Computed values

cubic K2NaAlH6 (Fm-3m) | a calculation of effective masses (r²SCAN on HSE06's structure, without spin-orbit coupling) | direction-averaged hole mass 1.08 m_e | electron density-of-states effective mass 0.41 m_e | effective electron mass mn* in the direction of lowest mass 0.41 m_e | maximum directional electron effective mass 0.41 m_e | vertical energy gap from the conduction band edge to the next band up 3.24 eV | hole density-of-states effective mass 2.35 m_e
rhombohedral NaAlS2 (R-3m) | a calculation of effective masses (r²SCAN on HSE06's structure, without spin-orbit coupling) | direction-averaged hole mass 1.20 m_e | electron density-of-states effective mass 1.02 m_e | effective electron mass mn* in the direction of lowest mass 0.35 m_e | maximum directional electron effective mass 0.90 m_e | vertical energy gap from the conduction band edge to the next band up 2.02 eV | hole density-of-states effective mass 6.03 m_e
cubic Ra2YPaO6 (Fm-3m) | r²SCAN, averaged at 300 K | direction-averaged hole mass 1.17 m_e
orthorhombic SrCoO2 (Fmmm) | r²SCAN, averaged at 300 K | direction-averaged hole mass 3.81 m_e
Ga2TeS2 (I41md) | r²SCAN+rVV10, averaged at 300 K | direction-averaged hole mass 2.32 m_e
rhombohedral Mg2PI (R-3m) | r²SCAN+rVV10, averaged at 300 K | direction-averaged hole mass 0.87 m_e
spinel cadmium aluminum oxide (Fd-3m) | r²SCAN, averaged at 300 K | direction-averaged hole mass 1.54 m_e
NaTiON (Pmmn) | r²SCAN, averaged at 300 K | direction-averaged hole mass 0.29 m_e